| formula | case | theory | remark | harmonic wavenumber [cm-1] |
|---|---|---|---|---|
| alpha-cristobalite SiO2 (101) surface carrying 4.9 × 10¹⁴ single silanols/cm² | band of the symmetric Mo-O stretch of OH bonded to Mo (mixed with the motion of the slab's own bonds; one mode per cell) at the reacting site after the step O-MoCl3(OH)* + H2O → O-MoCl2(OH)2* + HCl (earlier: MoCl5 binds at O-H and loses Cl as HCl, then H2O replaces the grafted group's Cl with OH, releasing HCl), 1.6 nm² cell | rev-vdW-DF2 | such values missed their lab check in r2SCAN+rVV10; the product may have lower forms; less sure, as it couples to atoms that were held | 705 |